Simulation summary

DFT (PBEsol) run on scandium trialuminide (space group Pm-3m), Ta randomly substituted for Sc, 2.9 per 100 lattice sites, or 12% of the Sc sites finished: typical d_NN(Ta–Ta) = 5.14 Å, typical separation of Ta from its nearest Sc neighbour = 4.03 Å, typical separation of Ta from its nearest Al neighbour = 2.83 Å, typical d_NN(Sc–Sc) = 4.04 Å, typical separation of Sc from its nearest Al neighbour = 2.86 Å, typical d_NN(Al–Al) = 2.86 Å